Simulation summary

According to optB88-vdW, intermetallic Ta6Mo in C2/m (+3% strain applied along the [010] axis) has a near-Fermi-level density of states (DOS, window half-width ≈ 0.2 eV) of 1.111 states/eV per atom.